First-principles data

ordered ScSe$_{0.75}$S$_{0.25}$ in #65 / DFT-r2SCAN / compression modulus 91 GPa
Sm3WO6(BO3) in P63 / r²SCAN+rVV10 / compression modulus 144 GPa
BaPd$_2$In$_3$ in #191 / DFT-r2SCAN / compression modulus 70 GPa
La9Co2In3 in P-3m1 / DFT-r2SCAN / compression modulus 38 GPa
InZr$_2$S$_4$ in #10 / DFT-r2SCAN / compression modulus 36 GPa
La3CSb in P63/mmc / DFT-r2SCAN / compression modulus 45 GPa
LiNiC$_3$O$_6$ in #162 / r²SCAN+U / compression modulus 24 GPa
Hf$_2$Pd$_3$Zn in #99 / DFT-r2SCAN / compression modulus 161 GPa
OsGa$_3$ in #136 / r²SCAN+rVV10 / compression modulus 140 GPa
TiIrO4 in Cmmm / DFT-r2SCAN / compression modulus 264 GPa
ScPtGa in #62 / r²SCAN+rVV10 / compression modulus 138 GPa
Rb$_2$Ce$_3$O$_6$ in #12 / DFT-r2SCAN / compression modulus 61 GPa